Relaxed structures from a DFT study of Ir(acac)3 adsorbed on Ir(111) precovered with 3.7 CH3 per nm²

They can include metastable forms and reference structures, such as a clean host or a free molecule. Learned potentials proposed many of the starting structures, and made any amorphous part.

A slab (C21H39Ir151O6), relaxed in rev-vdW-DF2 with the first 100 atoms held:
217
Lattice="13.643 0 0 -6.8215 11.8152 0 0 0 32.5" pbc="T T F"
Ir 1.364 0.788 6
Ir 4.093 0.788 6
Ir 6.821 0.788 6
Ir 9.55 0.788 6
Ir 12.279 0.788 6
Ir 0 3.151 6
Ir 2.729 3.151 6
Ir 5.457 3.151 6
Ir 8.186 3.151 6
Ir 10.914 3.151 6
Ir -1.364 5.514 6
Ir 1.364 5.514 6
Ir 4.093 5.514 6
Ir 6.822 5.514 6
Ir 9.55 5.514 6
Ir -2.729 7.877 6
Ir 0 7.877 6
Ir 2.729 7.877 6
Ir 5.457 7.877 6
Ir 8.186 7.877 6
Ir -4.093 10.24 6
Ir -1.364 10.24 6
Ir 1.364 10.24 6
Ir 4.093 10.24 6
Ir 6.822 10.24 6
Ir 0 0 8.228
Ir 2.729 0 8.228
Ir 5.457 0 8.228
Ir 8.186 0 8.228
Ir 10.914 0 8.228
Ir -1.364 2.363 8.228
Ir 1.364 2.363 8.228
Ir 4.093 2.363 8.228
Ir 6.822 2.363 8.228
Ir 9.55 2.363 8.228
Ir -2.729 4.726 8.228
Ir 0 4.726 8.228
Ir 2.729 4.726 8.228
Ir 5.457 4.726 8.228
Ir 8.186 4.726 8.228
Ir -4.093 7.089 8.228
Ir -1.364 7.089 8.228
Ir 1.364 7.089 8.228
Ir 4.093 7.089 8.228
Ir 6.821 7.089 8.228
Ir -5.457 9.452 8.228
Ir -2.729 9.452 8.228
Ir 0 9.452 8.228
Ir 2.729 9.452 8.228
Ir 5.457 9.452 8.228
Ir 0 1.575 10.456
Ir 2.729 1.575 10.456
Ir 5.457 1.575 10.456
Ir 8.186 1.575 10.456
Ir 10.914 1.575 10.456
Ir -1.364 3.938 10.456
Ir 1.364 3.938 10.456
Ir 4.093 3.938 10.456
Ir 6.822 3.938 10.456
Ir 9.55 3.938 10.456
Ir -2.729 6.301 10.456
Ir 0 6.301 10.456
Ir 2.729 6.301 10.456
Ir 5.457 6.301 10.456
Ir 8.186 6.301 10.456
Ir -4.093 8.665 10.456
Ir -1.364 8.665 10.456
Ir 1.364 8.665 10.456
Ir 4.093 8.665 10.456
Ir 6.821 8.665 10.456
Ir -5.457 11.027 10.456
Ir -2.729 11.027 10.456
Ir 0 11.027 10.456
Ir 2.729 11.027 10.456
Ir 5.457 11.027 10.456
Ir 1.364 0.788 12.684
Ir 4.093 0.788 12.684
Ir 6.821 0.788 12.684
Ir 9.55 0.788 12.684
Ir 12.279 0.788 12.684
Ir 0 3.151 12.684
Ir 2.729 3.151 12.684
Ir 5.457 3.151 12.684
Ir 8.186 3.151 12.684
Ir 10.914 3.151 12.684
Ir -1.364 5.514 12.684
Ir 1.364 5.514 12.684
Ir 4.093 5.514 12.684
Ir 6.822 5.514 12.684
Ir 9.55 5.514 12.684
Ir -2.729 7.877 12.684
Ir 0 7.877 12.684
Ir 2.729 7.877 12.684
Ir 5.457 7.877 12.684
Ir 8.186 7.877 12.684
Ir -4.093 10.24 12.684
Ir -1.364 10.24 12.684
Ir 1.364 10.24 12.684
Ir 4.093 10.24 12.684
Ir 6.822 10.24 12.684
Ir 0.01 0.002 14.928
Ir 8.194 0.003 14.906
Ir -1.341 2.37 14.94
Ir 4.078 2.357 14.892
Ir 6.837 2.352 14.899
Ir 9.548 2.355 14.892
Ir -2.721 4.716 14.901
Ir -0.001 4.72 14.918
Ir 2.731 4.72 14.909
Ir 5.443 4.714 14.893
Ir 8.184 4.734 14.899
Ir -1.368 7.088 14.875
Ir 1.369 7.099 14.896
Ir 4.092 7.108 14.912
Ir 6.825 7.085 14.894
Ir 9.534 7.079 14.903
Ir 2.737 9.44 14.931
Ir -5.457 9.463 14.897
Ir -2.733 9.468 14.901
Ir 0.014 9.45 14.899
Ir 5.45 9.467 14.93
Ir -1.377 11.808 14.904
Ir 4.107 11.808 14.891
Ir 2.721 0.002 14.98
Ir 1.362 2.371 14.97
Ir 5.481 1.581 17.041
Ir 10.885 1.566 17.045
Ir 6.801 3.926 17.048
Ir 9.522 3.942 17.039
Ir 2.738 6.341 17.04
Ir 5.455 6.266 17.043
Ir -1.379 8.637 17.045
Ir 6.831 8.608 17.038
Ir 0.022 11.045 17.04
Ir 0.002 1.609 17.141
Ir 2.728 1.57 17.142
Ir -2.73 6.317 17.054
Ir -0.032 6.325 17.054
Ir -4.089 8.634 17.069
Ir 2.761 11.031 17.062
Ir 8.192 1.572 17.236
Ir 4.079 3.888 17.176
Ir -1.423 3.955 17.194
Ir 1.339 4.021 17.179
Ir 8.173 6.276 17.225
Ir 4.111 8.649 17.225
Ir 1.336 8.684 17.209
Ir -5.433 10.936 17.186
Ir -2.674 11.018 17.187
Ir 5.474 11.116 17.2
O -0.055 1.117 19.184
O 2.887 2.105 19.194
C 3.344 3.478 19.151
C -1.985 3.881 19.242
C 2.185 4.448 19.167
H 2.603 5.482 19.15
H 6.882 9.549 19.192
C 7.332 10.562 19.195
C -2.078 11.097 19.226
C 6.229 11.59 19.174
C 8.107 6.06 19.334
C 4.279 8.286 19.312
C 1.106 8.923 19.303
C 8.163 1.568 19.355
H 10.581 3.683 19.389
H -0.985 11.197 19.361
H 7.81 5.038 19.613
H 4.011 7.247 19.56
H -4.304 8.644 19.617
H 0.05 8.835 19.602
H 1.481 9.909 19.619
H 4.26 0.153 19.689
H 8.858 0.804 19.732
H 7.148 1.343 19.715
H 8.467 2.554 19.737
H -1.418 3.069 19.717
H -1.765 4.85 19.706
H 0.162 6.305 19.654
H 7.369 6.763 19.75
H 5.302 8.457 19.675
H -2.38 10.164 19.718
H 9.102 6.27 19.753
H 1.688 8.139 19.799
H 3.59 8.955 19.84
H 4.438 10.648 19.948
H 4.884 4.741 19.98
H 5.232 2.997 20.098
C -5.207 10.525 20.136
H 11.347 0.592 20.19
C 4.438 3.754 20.174
C 1.127 4.455 20.159
C 5.107 11.474 20.196
C -4.637 9.195 20.52
Ir 1.425 1.584 20.588
C 0.509 5.758 20.552
O -4.7 11.529 20.72
O 0.705 3.437 20.785
H 1.272 6.389 21.037
H 8.223 8.581 20.992
H 4.029 3.735 21.196
H -0.326 5.597 21.242
H -3.797 9.322 21.212
H 5.51 11.322 21.209
O 2.854 1.967 21.942
O 0.037 1.144 21.972
C 0.258 1.206 23.237
C 2.682 1.832 23.21
H 4.705 1.357 23.712
H 11.886 1.626 23.817
H 4.323 3.082 23.792
H 5.483 11.723 23.837
C 1.482 1.5 23.852
C 3.93 2.078 24.013
C 12.684 0.913 24.073
H 1.502 1.469 24.94
H 12.897 0.976 25.146
H 3.75 1.988 25.09

A slab (C21H39Ir151O6), relaxed in rev-vdW-DF2 with the first 100 atoms held:
217
Lattice="13.643 0 0 -6.8215 11.8152 0 0 0 32.5" pbc="T T F"
Ir 1.364 0.788 6
Ir 4.093 0.788 6
Ir 6.821 0.788 6
Ir 9.55 0.788 6
Ir 12.279 0.788 6
Ir 0 3.151 6
Ir 2.729 3.151 6
Ir 5.457 3.151 6
Ir 8.186 3.151 6
Ir 10.914 3.151 6
Ir -1.364 5.514 6
Ir 1.364 5.514 6
Ir 4.093 5.514 6
Ir 6.822 5.514 6
Ir 9.55 5.514 6
Ir -2.729 7.877 6
Ir 0 7.877 6
Ir 2.729 7.877 6
Ir 5.457 7.877 6
Ir 8.186 7.877 6
Ir -4.093 10.24 6
Ir -1.364 10.24 6
Ir 1.364 10.24 6
Ir 4.093 10.24 6
Ir 6.822 10.24 6
Ir 0 0 8.228
Ir 2.729 0 8.228
Ir 5.457 0 8.228
Ir 8.186 0 8.228
Ir 10.914 0 8.228
Ir -1.364 2.363 8.228
Ir 1.364 2.363 8.228
Ir 4.093 2.363 8.228
Ir 6.822 2.363 8.228
Ir 9.55 2.363 8.228
Ir -2.729 4.726 8.228
Ir 0 4.726 8.228
Ir 2.729 4.726 8.228
Ir 5.457 4.726 8.228
Ir 8.186 4.726 8.228
Ir -4.093 7.089 8.228
Ir -1.364 7.089 8.228
Ir 1.364 7.089 8.228
Ir 4.093 7.089 8.228
Ir 6.821 7.089 8.228
Ir -5.457 9.452 8.228
Ir -2.729 9.452 8.228
Ir 0 9.452 8.228
Ir 2.729 9.452 8.228
Ir 5.457 9.452 8.228
Ir 0 1.575 10.456
Ir 2.729 1.575 10.456
Ir 5.457 1.575 10.456
Ir 8.186 1.575 10.456
Ir 10.914 1.575 10.456
Ir -1.364 3.938 10.456
Ir 1.364 3.938 10.456
Ir 4.093 3.938 10.456
Ir 6.822 3.938 10.456
Ir 9.55 3.938 10.456
Ir -2.729 6.301 10.456
Ir 0 6.301 10.456
Ir 2.729 6.301 10.456
Ir 5.457 6.301 10.456
Ir 8.186 6.301 10.456
Ir -4.093 8.665 10.456
Ir -1.364 8.665 10.456
Ir 1.364 8.665 10.456
Ir 4.093 8.665 10.456
Ir 6.821 8.665 10.456
Ir -5.457 11.027 10.456
Ir -2.729 11.027 10.456
Ir 0 11.027 10.456
Ir 2.729 11.027 10.456
Ir 5.457 11.027 10.456
Ir 1.364 0.788 12.684
Ir 4.093 0.788 12.684
Ir 6.821 0.788 12.684
Ir 9.55 0.788 12.684
Ir 12.279 0.788 12.684
Ir 0 3.151 12.684
Ir 2.729 3.151 12.684
Ir 5.457 3.151 12.684
Ir 8.186 3.151 12.684
Ir 10.914 3.151 12.684
Ir -1.364 5.514 12.684
Ir 1.364 5.514 12.684
Ir 4.093 5.514 12.684
Ir 6.822 5.514 12.684
Ir 9.55 5.514 12.684
Ir -2.729 7.877 12.684
Ir 0 7.877 12.684
Ir 2.729 7.877 12.684
Ir 5.457 7.877 12.684
Ir 8.186 7.877 12.684
Ir -4.093 10.24 12.684
Ir -1.364 10.24 12.684
Ir 1.364 10.24 12.684
Ir 4.093 10.24 12.684
Ir 6.822 10.24 12.684
Ir 0.007 0.001 14.923
Ir 5.457 0.006 14.908
Ir 8.191 0.006 14.909
Ir 6.824 2.342 14.924
Ir -1.343 2.371 14.935
Ir 4.096 2.351 14.922
Ir 9.545 2.357 14.894
Ir -2.723 4.719 14.901
Ir -0.011 4.723 14.91
Ir 2.735 4.71 14.903
Ir 5.447 4.705 14.897
Ir 8.177 4.727 14.905
Ir -1.372 7.102 14.89
Ir 1.366 7.086 14.875
Ir 4.096 7.1 14.912
Ir 6.824 7.082 14.895
Ir 9.533 7.077 14.899
Ir -2.724 9.448 14.902
Ir 2.747 9.447 14.905
Ir -5.462 9.462 14.899
Ir -0.007 9.452 14.906
Ir 5.452 9.465 14.927
Ir 4.106 11.809 14.888
Ir 2.712 0.015 14.959
Ir 1.365 2.374 14.961
Ir 10.902 1.562 17.034
Ir 9.524 3.95 17.041
Ir -2.739 6.319 17.045
Ir -0.026 6.333 17.043
Ir 2.74 6.333 17.038
Ir 6.821 8.607 17.041
Ir 0.004 1.608 17.137
Ir 6.791 3.923 17.06
Ir 1.321 4.021 17.148
Ir 5.454 6.271 17.05
Ir -4.094 8.628 17.059
Ir 1.37 8.658 17.057
Ir -2.732 10.997 17.053
Ir 0.021 10.997 17.057
Ir 2.749 11.01 17.063
Ir 5.486 1.511 17.193
Ir 2.73 1.569 17.15
Ir 8.227 1.577 17.204
Ir 4.086 3.894 17.175
Ir -1.42 3.959 17.189
Ir 8.164 6.273 17.229
Ir -1.353 8.666 17.24
Ir 4.09 8.655 17.233
Ir -5.437 10.942 17.193
Ir 5.47 11.114 17.211
C 3.294 3.578 19.135
C 2.113 4.519 19.105
H 2.526 5.561 19.075
C 5.547 0.896 19.23
O -0.067 1.148 19.181
O 2.855 2.202 19.192
C -1.984 3.917 19.235
H 6.928 9.58 19.244
C 7.355 10.602 19.207
C 6.238 11.612 19.186
C 8.56 1.647 19.3
C 8.125 6.114 19.344
C 4.062 8.351 19.333
H 10.568 3.813 19.382
C -1.274 8.766 19.351
H -0.673 11.797 19.389
H 9.621 1.802 19.541
H 4.529 0.725 19.601
H 7.777 5.115 19.647
H 0.1 6.366 19.604
H 3.895 7.292 19.581
H -4.334 8.685 19.569
H 8.236 0.695 19.743
H 7.982 2.48 19.727
H -1.483 3.061 19.707
H -1.688 4.861 19.708
H 9.136 6.278 19.745
H -0.228 8.723 19.688
H -1.716 9.711 19.694
H 6.028 1.702 19.796
H 7.435 6.866 19.754
H -1.836 7.923 19.779
H 5.023 8.65 19.777
H 3.246 8.945 19.772
H 4.701 4.973 19.96
H 4.451 10.661 19.973
C 1.087 4.544 20.133
C -5.13 10.623 20.081
C 4.308 3.975 20.205
C 5.132 11.478 20.224
H 11.377 0.597 20.252
H 5.151 3.279 20.252
C 0.502 5.868 20.51
C -4.501 9.318 20.46
Ir 1.412 1.674 20.571
O -4.629 11.649 20.639
O 0.679 3.535 20.781
H 1.299 6.528 20.893
H -3.553 9.484 20.982
H 8.45 8.769 21.12
H 3.83 4.013 21.197
H 5.553 11.303 21.226
H -0.286 5.756 21.262
O 2.841 2.095 21.912
O 0.037 1.214 21.965
C 0.254 1.324 23.228
C 2.667 1.996 23.183
H 4.703 1.583 23.692
H 4.277 3.298 23.738
C 1.47 1.668 23.834
H 11.85 1.661 23.753
H 5.554 11.796 23.922
C 3.91 2.289 23.98
C 12.688 1.025 24.075
H 1.489 1.675 24.922
H 12.883 1.188 25.14
H 3.733 2.216 25.058
